Computed values

With r²SCAN+U, we obtain for Mn$_2$V$_3$O$_8$ (P6$_3$) a ρ of 4.49 g/cm³ and an energy relative to competing phases of 38 meV/atom. Calculations on Gd$_3$Ga$_5$O$_{12}$ (P$\bar{3}$m1) with DFT-r2SCAN yield a shear modulus μ of 65 GPa and a modulus of elasticity in tension of 175 GPa. Measurements on Gd3Ga5O12 (garnet, Ia-3d) find a shear modulus of 88.3 GPa (298 K, Hill average of single-crystal stiffnesses) and a Young's modulus of 226.2 GPa (298 K, Hill average of single-crystal stiffnesses). With DFT-r2SCAN, we obtain for La$_6$Ni$_{23}$ (Fm$\bar{3}$m) an incompressibility of 96 GPa. Calculations on ZrVO3 (Pnma) with r²SCAN+U yield a largest atomic magnetic moment of 2.02 μ_B, a net magnetization of 0.00 T and an E(lowest non-FM order) − E(FM) of -20 meV per magnetic atom. With DFT (LDA), we obtain for HfMnB$_4$ (Pbam) (compare: mixture) a LDA equilibrium volume of 8.33 Å3/atom, a LDA formation energy of -0.743 eV/atom and a largest atomic magnetic moment in the local density approximation of 0.00 μ_B. With r²SCAN+rVV10, we obtain for PdTiS$_2$ (P$\bar{3}$m1) a ρ of 5.80 g/cm³, an energy relative to competing phases of 56 meV/atom, an E$_{coh}$ per atom of 5.00 eV/atom and a N(E$_F$) of 0.19 per eV per atom. Calculations on LaHfFe$_2$ (Pmm2) with DFT-r2SCAN yield a ρ of 8.82 g/cm³, an energy relative to competing phases of 217 meV/atom, an E$_{coh}$ per atom of 4.88 eV/atom and a N(E$_F$) of 0.70 per eV per atom. Calculations on LuBiMn$_2$Si$_2$O$_{10}$ (C2) with DFT-HSE06 yield a largest atomic magnetic moment of 3.19 μ_B, a net magnetization of 0.00 T and an E(lowest non-FM order) − E(FM) of -8 meV per magnetic atom. With DFT-r2SCAN, we obtain for NiPdGe (P$\bar{6}$2m) a first-step mass gain due to S uptake of 13.5 %. With DFT-r2SCAN, we obtain for BaZnAs$_2$O$_5$ (P3$_2$21) a ρ of 5.09 g/cm³ and an E$_{coh}$ per atom of 4.51 eV/atom. Calculations on YS$_2$ (P2$_1$/c) with DFT-r2SCAN yield a cell volume per atom of 23 Å3/atom. Calculations on a (01$\bar{1}$1)-oriented YAl$_2$Si$_2$ surface (P$\bar{3}$m1) with DFT-r2SCAN yield an E$_{surf}$ of 0.9 J/m2. With r²SCAN+rVV10, we obtain for K3Mg3Al5Ir4O24 (P312) (remark: the magnetic order is undecided) a largest atomic magnetic moment of 1.15 μ_B and a net magnetization of 0.00 T. Calculations on Mn2SnSiO6 (I212121) with r²SCAN+U+rVV10 yield a cell volume per atom of 12 Å3/atom. Calculations on Ni$_6$GaAl (P4/mmm) with DFT-r2SCAN yield an incompressibility of 203 GPa. With DFT-r2SCAN, we obtain for BiTiRuO$_6$ (P312) a magnetization M of 0.0 μ_B/atom. Calculations on CoSnF$_7$ (C222$_1$) with r²SCAN+U+rVV10 yield a ΔE$_f$ of -2.4 eV/atom. Calculations on TiIrP (F-43m) with HSEsol yield a ΔE$_f$ of -1.2 eV/atom. Calculations on Ca$_3$MgFe$_4$Sn$_{12}$ (P4$_2$/mmc) with DFT-r2SCAN yield a cell volume per atom of 23 Å3/atom. With r²SCAN+rVV10, we obtain for B$_2$SeS$_2$ (I$\bar{4}$) a computed minimum direct band gap of 3.10 eV. With DFT-r2SCAN, we obtain for SrMo2O5 (Cccm) a ΔE$_f$ of -2.4 eV/atom. With DFT-r2SCAN, we obtain for Zn$_3$In$_2$N$_4$ (I4/mmm) a ΔE$_f$ of 0.2 eV/atom. With DFT-r2SCAN, we obtain for Sc$_4$PtGa$_3$ (Amm2) a ρ of 6.27 g/cm³, an energy relative to competing phases of 11 meV/atom, an E$_{coh}$ per atom of 4.64 eV/atom and a N(E$_F$) of 0.55 per eV per atom. Calculations on Nb3Mn (Cmmm) with DFT-r2SCAN (remark: the magnetic order is undecided) yield a largest atomic magnetic moment of 3.29 μ_B, a net magnetization of 0.03 T, a magnitude of the spin polarization at the Fermi level of 2 % and an E(lowest non-FM order) − E(FM) of -23 meV per magnetic atom.